Simulation summary

crystal & case & theory & remark & average bond length for the stretching mode [Å] & bond-projected interatomic force constant in Cartesian coordinates [eV/Å²] & contribution of the assigned motion to the band [%] \\
\hline
amorphous SiO2 with 4.1 OH per nm² & band of the Si-C stretch of CH2 bonded to C and Si (mixed with the skeletal bend at Si bonded to C, two Cl and O; symmetric Si-O stretch of O bonded to two Si; one mode per cell) at the reacting site after the step O-H* + Si(nPr)Cl3 → O-Si(nPr)Cl2* + HCl, 1.5 nm² cell & r2SCAN+rVV10 & one small patch, and a learned potential made the glass; the product may have lower forms & 1.839 & 15.9 & 40 \\